Calculated properties

formula  case  method  remark  result
phosphorus vacancy near the interface of HfO$_2$ with the In-terminated (001) surface of InP  4.9 Å into the InP from interface 2, the lower cation-terminated (001) face of InP against HfO2, at a site bonded to 4 In  r²SCAN  one site in one model; a metastable level in HSE06; the same calculation in HSE06 missed its lab check  +1/0 trap level above the InP valence band edge 0.71 eV; 0/-1 trap level above the InP valence band edge 0.46 eV
near-interface V_P-H defect in an Al$_2$O$_3$/In-terminated InP(001) stack  d = 2.0 Å into InP, measured from interface 1 (Al$_2$O$_3$ on the upper, cation-terminated (001) face of InP)  TASK  one site in one model; the passivant doesn't stay bonded at the defect; includes a wider rearrangement of the stack; its depth differs with its charge; the same calculation in HSE06 missed its lab check  +2/0 trap level above the InP valence band edge 0.47 eV